Q: What does r2SCAN give for D019 WCo3 [P63/mmc]?
A: The density of electronic states g(E) within roughly 0.2 eV on either side of the Fermi level is 0.598 states/eV per atom, the spin polarisation of the electronic states near the Fermi level is 19.31 % and the largest atomic spin magnetic moment is 0.763 μ_B.